Within BEEF-vdW, a (101)-cut slab of AgPt$_{4}$ (roughly 10 Å in thickness, a {531} face of the cubic parent, outermost platinum substituted with palladium) is found to have a DOS within ~0.2 eV of E$_{F}$ of 1.428 states/eV per atom. Within HSE06 hybrid DFT, the (100) surface of BaZn2Al5 (space group Immm) (6.3 Å film) (remark: doubtful) is found to have a DOS within ~0.2 eV of E$_{F}$ of 0.382 states/eV per atom. Within DFT (PBEsol), ZrY$_{5}$N$_{6}$(010) (space group C2/m, no. 12) (15.3 Å slab) is found to have a DOS within ~0.2 eV of E$_{F}$ of 0.216 states/eV per atom. In$_{5}$AuPd$_{6}$(001) (space group Immm, no. 71) (20.5 Å slab) was studied in DFT (PBEsol), where its DOS within ~0.2 eV of E$_{F}$ equals 0.401 states/eV per atom. WNb(010) (space group Cmmm, no. 65) (4.5 Å slab) was studied in rMS-RPBEl, where its DOS within ~0.2 eV of E$_{F}$ equals 1.193 states/eV per atom. Within r2SCAN meta-GGA, In$_{3}$La$_{5}$(101) (space group I4/mcm, no. 140) (11.0 Å slab) is found to have a DOS within ~0.2 eV of E$_{F}$ of 1.038 states/eV per atom. Within MS-B86bl, BiY$_{3}$Te$_{2}$ (space group C2/m, no. 12) is found to have a DOS within ~0.2 eV of E$_{F}$ of 0.488 states/eV per atom. Zn$_{3}$CuAu$_{2}$Sc$_{3}$(10$\bar{1}$0) (space group P$\bar{6}$2m, no. 189) (12.2 Å slab) was studied in HSE06 hybrid DFT, where its DOS within ~0.2 eV of E$_{F}$ equals 0.577 states/eV per atom. Within HSE06 hybrid DFT, Zn$_{2}$AuLa (space group Cmcm, no. 63) is found to have a DOS within ~0.2 eV of E$_{F}$ of 0.505 states/eV per atom. Within r2SCAN meta-GGA, CuY$_{3}$(110) (space group P4/mmm, no. 123) (4.9 Å slab) is found to have a DOS within ~0.2 eV of E$_{F}$ of 1.470 states/eV per atom. Within DFT-LDA, Pd$_{6}$SiSb$_{2}$ (space group P$\bar{6}$2m, no. 189) is found to have a DOS within ~0.2 eV of E$_{F}$ of 0.393 states/eV per atom. Within HSE06 hybrid DFT, In$_{2}$IrBa(001) (space group Cmcm, no. 63) (16.1 Å slab) is found to have a DOS within ~0.2 eV of E$_{F}$ of 0.398 states/eV per atom. A nanosheet of Sn$_{2}$NbS$_{4}$Se$_{2}$ (space group C2/m, no. 12) (2L) was studied in HSE06+D3(BJ), where its DOS within ~0.2 eV of E$_{F}$ equals 0.170 states/eV per atom. Within DFT (PBEsol), VMnTlCl$_{6}$(11$\bar{2}$0) (space group P312, no. 149) (12.6 Å slab) is found to have a DOS within ~0.2 eV of E$_{F}$ of 0.556 states/eV per atom, a spin polarization around the Fermi energy of 100 % and a largest single-site spin moment (m$_{max}$) of 4.361 Bohr magnetons. AlPt$_{2}$Mn(110) (space group P4/mmm, no. 123) (8.0 Å slab) was studied in r2SCAN meta-GGA (remark: not the ground state; doubtful), where its DOS within ~0.2 eV of E$_{F}$ equals 0.453 states/eV per atom. A (110)-cut slab of In$_{5}$Ag (≈9 Å thick, In → Cd substitution at the outermost In sites) was studied in HSE06 hybrid DFT (remark: doubtful), where its DOS within ~0.2 eV of E$_{F}$ equals 0.341 states/eV per atom.